Calculated properties

r2SCAN+rVV10//rev-vdW-DF2 run on the reaction TiCpCl3* → Ti(cyclo[CCHCHCHCH])Cl3* + H* on Si-terminated C54-TiSi2(111) precovered with 8.8 Cl per nm², 1.36 nm² cell (remark: the same calculation in rev-vdW-DF2 missed its lab check on clean surfaces' barriers; the barrier may be too high, as the path starts above the reactants' lowest state; the surface itself rearranges; counts from the reactant's rearranged layer; the top may be too high, as its layer is in a higher form than the reactant's; the search may have missed a lower arrangement of the layer; may include a further rebuilding of the surface) finished: E_a,app (from the gas-phase reactant) = 2.12 eV, difference in gas-referenced transition-state energy between the covered and clean surfaces (covered − clean) = 1.69 eV
PBE0-D3(BJ)//ωB97X-D3(BJ) run on gas-phase ion-pair formation e⁻ + InMe(SiMe3) → InMe⁻ + SiMe3⁺ + e⁻ (remark: not checked against measurements) finished: thermodynamic threshold (T = 0 K) = 7.13 eV
PBEsol on r2SCAN geometries run on tantalum carbide (TaC) [Fm-3m], vacancy-assisted molybdenum migration, on Ta's site, paired with a vacancy of Ta (remark: not checked against measurements) finished: impurity–vacancy binding energy (positive if attractive) = 0.11 eV
scalar-relativistic LDA run on isolated neutral C–Sr atom pair, lowest electronic state found, relative to the separate atoms (remark: not checked against measurements) finished: pair potential V(r) at r = 0.4 Å = 948.8 eV, pair potential V(r) at r = 0.45 Å = 686.8 eV, pair potential V(r) at r = 0.5 Å = 509.6 eV, pair potential V(r) at r = 0.6 Å = 298.3 eV, pair potential V(r) at r = 0.7 Å = 181.7 eV, pair potential V(r) at r = 0.8 Å = 110.3 eV
r2SCAN ΔSCF run on boron nitride (BN) [F-43m], hydrogen–vacancy complex (H_i–V_B), charge -2, atom: N with 1 H at 1.05 Å and 3 B at 1.54 Å, 1.1 Å from the defect (remark: such values missed their lab check) finished: N 1s binding energy shift with respect to the pristine bulk = -1.27 eV, initial-state N 1s binding-energy shift with respect to the pristine crystal = -1.46 eV, screening contribution to the N 1s binding-energy shift with respect to the pristine crystal = 0.19 eV
r2SCAN run on interstitial Ir in organosilicate glass (SiCOH) with a CH3/Si ratio of 2/3, charge +1, mean over cells' lowest sites (remark: the glass is a bond-switching model) finished: QTAIM charge of Ir = 0.08 e, total magnetisation = 0 μB
one-shot HSE06 on r2SCAN+rVV10 orbitals and geometries run on Pbcn Hf0.5Zr0.5O2 (110) slab in vacuum (4 cation layers), indexed on a 5.0 × 5.7 × 5.2 Å cell, Hf and Zr in alternate planes, bare (remark: not checked against measurements; the k-mesh can miss a band edge) finished: bulk-referenced electron affinity (average of the two surfaces) = 1.26 eV
r2SCAN run on heavily tantalum-doped SnO2 (P42/mnm) with 2.08% tin-site substitution (5.7×10²⁰ cm⁻³), periodic array of neutral dopants, at the undoped r2SCAN lattice, no spin-orbit coupling (remark: not checked against measurements) finished: mean energy of the lowest Ta d level in the conduction band (above the valence band edge) = 3.27 eV, bottom of the lowest Ta d level in the conduction band (above the valence band edge) = 3.18 eV, top of the lowest Ta d level in the conduction band (above the valence band edge) = 3.43 eV, filling of the lowest Ta d level in the conduction band = 0.0 %, share on Ta of the lowest Ta d level in the conduction band = 52 %
r2SCAN+rVV10 run on Pbcn ZrO2 (110) slab in vacuum (2 cation layers), indexed on a 5.0 × 5.6 × 5.2 Å cell, bare, held to its symmetry (remark: not checked against measurements; the Pbcn crystal isn't quite a minimum; keeps its phase only while its symmetry is held) finished: mean metal–ligand bond distance ⟨d⟩ in metal layer 1 numbered from the surface and averaged over the two faces = 2.064 Å
scalar-relativistic ωB97M-V run on an isolated pair of neutral Ne and Sc atoms, lowest electronic state found, spin-unrestricted (remark: unlike r2SCAN's) finished: N↑ − N↓ at 0.8 Å separation = 1
r2SCAN+rVV10 run on (21-30)-plane 180° domain wall of wz-SiC, an IDB* with a kink every 2½ cells, whose step moves those kinks, at +4% biaxial strain across the polar axis finished: mean Si bond length inside a domain = 1.931 Å, l_av(Si), domain wall = 1.925 Å, mean silicon bond length at the transition state of the moving domain wall = 1.933 Å
transition-state theory on rev-vdW-DF2//r2SCAN+rVV10 (no better than guessing on published processes) run on bare ruthenium(0001) versus amorphous SiO2, OH coverage 4.1 nm⁻², initial uptake of tricarbonyl(trimethylenemethane)ruthenium after the inhibitor pentanenitrile (100 Pa; a layer with a one-molecule gap in each cell wherever it stays), precursor at 10 Pa (remark: this method missed its lab check on sticking probabilities; first steps on ideal surfaces, not a film's selectivity; one patch of a glass that a learned potential made; the reference surface relaxed to a lower form; the slab has a lower form; this approach missed its lab check on selectivity; uptake on Ru(0001) may be too high) finished: log10 of the ratio of the uptake rate on Ru(0001) to that on SiO2 at 150 °C = 8.7
RPBE-D3//r2SCAN+rVV10 run on AlMe3 adsorbed on bare Cu2O(111), coverage 0.81 per nm², reacted: split into AlCH3 (on O), CH3 (on O) and CuCH3O (with CuO from the surface, unbound), 2 Al-C bonds opened (remark: not checked against measurements; counts from the monomer, though the vapour can be largely dimers; other products may be lower) finished: reactive adsorption energy E_ads vs. gas-phase adsorbate (more negative = stronger binding) = -4.67 eV
PBEsol run on w-Al0.75Sc0.25N:La with La at 2.08% of cation sites, stress-free, one quasi-random Al35Sc12LaN48 cell, single domain (remark: not checked against measurements) finished: elastic tensor component C11 = 298 GPa, elastic tensor component C12 = 142 GPa, elastic tensor component C13 = 125 GPa, elastic tensor component C33 = 226 GPa, elastic tensor component C44 = 91 GPa
transition-state theory on optB88-vdW//r2SCAN+rVV10 run on AlN(0001) with 3/4 ML NH2 and 1/4 ML NH3 on the top-layer Al atoms, (2,4-dimethylpentadienyl)(ethylcyclopentadienyl)ruthenium adsorbed, 1.00 nm² cell (remark: not checked against measurements; crowded by its periodic images; the polar slab has an unscreened field) finished: Arrhenius desorption activation energy of the intact molecule at 250 °C = 0.87 eV, base-10 logarithm of the rate constant for desorption of the intact molecule in s⁻¹ at 150 °C = 7.3, base-10 logarithm of the rate constant for desorption of the intact molecule in s⁻¹ at 250 °C = 9.3, base-10 logarithm of the rate constant for desorption of the intact molecule in s⁻¹ at 350 °C = 10.7, base-10 logarithm of the rate constant for desorption of the intact molecule in s⁻¹ at 450 °C = 11.6
HSE06 run on H interstitial in 10:1:1 (In:Ga:Zn) amorphous In-Ga-Zn oxide, 177-atom sample no. 5, Fermi level at the conduction band minimum, against ½H2 (remark: a learned potential made the glass; not checked against measurements) finished: formation energy of the most favorable site in the +1 charge state = -1.78 eV, formation energy of the charge -1 defect at its most stable site, with only hydrides counted in the -1 state = 1.02 eV